{"compound": "otherwise uncovered (110) surface of AlAs", "system": "reaction Ga(CH3)2* → GaCH3* + CH3* (decomposition of an adsorbed fragment; the group's CH3 moves to a surface Al atom that is three or more bonds from its site, and its Ga atom bonds to a surface As atom that is two bonds from its site) at two bonded surface atoms (Al-CH3 and As-Ga(CH3)2), 1.36 nm² slab cell", "method": "RPBE//r2SCAN+rVV10", "remark": "r2SCAN+rVV10 missed its lab check on barriers", "activation barrier [eV]": 0.74, "reverse barrier [eV]": 0.26}
{"compound": "α-Al2O3(0001), hydroxylated, 15.3 bridging OH groups/nm²", "system": "reaction O-AlMe2* + O3 → O-AlMe(CH2-OOOH)* (oxidant's insertion; following O-H* + AlMe3 → O-AlMe2* + CH4; the grafted Al is bonded to one O and one OH of the surface), 1.37 nm² slab cell", "method": "RPBE//r2SCAN+rVV10", "remark": "not checked against measurements; a higher saddle may lie on the way; an electron probably moves on adsorption; its electronic state is in doubt; one determinant describes ozone poorly; the surface has already gained unpaired spins", "activation barrier (largest rise from a minimum to a saddle) [eV]": 0.86}
{"compound": "silylated a-SiO2 (OSiMe3: 2.1 nm⁻², OH: 2.1 nm⁻²)", "system": "etch step (*O)3Si(OSi(CH3)3) + HF(g) + NH3(g) → (*O)3SiF + NH3(g) + Si(CH3)3(OH)(g) (HF replacing OSi(CH3)3, with NH3 as the proton's relay), initial d(Si-O) = 1.59, 1.61, 1.65, 1.65 Å at the reacting Si, 1.59 Å bond broken, cell area 1.45 nm²", "method": "HSE06-D3(BJ)//r2SCAN+rVV10", "remark": "r2SCAN+rVV10 missed its lab check on barriers; one patch of a glass that a learned potential made; one site of one small amorphous model; the saddle covers only part of the step", "activation barrier (from an intermediate) [eV]": 1.34, "transition-state energy (relative to the separated reactants) [eV]": -0.43, "reverse barrier (from an intermediate) [eV]": 0.80, "overall barrier (largest rise from any state to a later one, desorption included) [eV]": 1.97}
{"compound": "fluorinated m-HfO2(-111), F areal density 18.3 × 10¹⁴ cm⁻²", "system": "ligand transfer F* + TiCl4 → Cl* + TiFCl3, which hands Cl to a top Hf atom (originally bonded to 5 F and 3 O; already with 1 Cl in place of as many F), lateral cell area of 1.31 nm²", "method": "RPBE//r2SCAN+rVV10", "remark": "r2SCAN+rVV10 missed its lab check on barriers; the saddle may be that of another motion; the starting surface has a lower form; the surface is metastable, as it has a lower form", "activation barrier (from an intermediate) [eV]": 0.41}
{"compound": "β-Si3N4(0001) (NH2: 6.0/nm², NH: 6.0/nm²)", "system": "reaction Ga-N-H* + AlCl3 → Ga-N-AlCl2* + HCl (next cycle's ligand exchange; following N-H* + GaMe3 → N-GaMe2* + CH4 and then N-GaMe2* + NH3 → N-GaMe(NH2)* + CH4 and then N-GaMe(NH2)* + NH3 → N-Ga(NH2)2* + CH4; the grafted Ga is bonded to one N and one NH2 of the surface), periodic cell with a 1.50 nm² cross section", "method": "r2SCAN+rVV10", "remark": "this method missed its lab check on barriers; a higher saddle may lie on the way; other bonds change too", "activation barrier (from the adsorbed state) [eV]": 0.60, "transition-state energy (relative to the separated reactants) [eV]": -2.26, "reverse barrier (from the adsorbed products) [eV]": 0.38, "overall barrier (largest rise from any state to a later one, desorption included) [eV]": 2.16}
{"compound": "(111) surface of silicon with one Cl atop every top-layer Si atom", "system": "etch step (*Si)2SiCl2 → the surface without it + SiCl2(g) (SiCl2 leaving; once the site has reacted with 1 Cl2), lateral cell area of 1.15 nm²", "method": "rev-vdW-DF2//r2SCAN+rVV10", "remark": "r2SCAN+rVV10 missed its lab check on barriers; a structure isn't fully relaxed; an adsorbed atom starts beneath the surface; includes the strain of a crowded layer; its electronic state is in doubt", "activation barrier [eV]": 0.78}
{"compound": "Si(001) 2x1 (rest of the surface covered with H)", "system": "reaction GeCl3* + H* → GeCl2* + HCl(g) (elimination from an adsorbed fragment; the group's Cl leaves with the other site's H) at neighbouring atoms of two dimers in one row (Ge-GeCl3 and Ge-H), periodic cell with a 2.36 nm² cross section", "method": "RPBE//r2SCAN+rVV10", "remark": "not checked against measurements; its electronic state is in doubt", "activation barrier [eV]": 1.86}
{"compound": "chlorine-passivated (2×1) reconstruction of the germanium (001) surface, outside the reaction site", "system": "reaction C2H2(g) → C2H2* (addition to dangling bonds; one C atom bonds to each site) at the two atoms of one dimer (bare Ge and bare Ge), 2.56 nm² slab cell", "method": "RPBE//r2SCAN+rVV10", "remark": "r2SCAN+rVV10 missed its lab check on barriers", "activation barrier (from the adsorbed state) [eV]": 0.21, "transition-state energy (relative to the separated reactants) [eV]": -0.02, "reverse barrier [eV]": 1.34}
{"compound": "clean InAs(001)-β2(2×4)", "system": "reaction SiH4(g) → SiH3* + H* (dissociative adsorption; SiH3 goes to the As atom and H to the In atom) at a threefold atom at the trench's edge and the dimer atom that it bears (bare In and bare As), 2.96 nm² cell", "method": "rev-vdW-DF2//r2SCAN+rVV10", "remark": "r2SCAN+rVV10 missed its lab check on barriers", "activation barrier (from the adsorbed state) [eV]": 1.26, "transition-state energy (relative to the separated reactants) [eV]": 0.97, "reverse barrier [eV]": 1.21, "overall barrier (largest rise from any state to a later one) [eV]": 1.26}